Simulation summary

With DFT-PBEsol, we obtain for a kink in the A-type step on the (111) surface of platinum (Fm-3m) (calculated on vicinal (659) with 9.1 Å wide terraces and a kink–kink distance of 9.7 Å, no reconstruction) (remark: the same calculation in r2SCAN+rVV10 missed its lab check) an energy cost of forming a single kink of 186 meV, an average thermal kink spacing estimated at 25 °C for non-interacting kinks of 190 nm, an average thermal kink spacing estimated at 200 °C for non-interacting kinks of 14 nm and an average thermal kink spacing estimated at 400 °C for non-interacting kinks of 3.7 nm.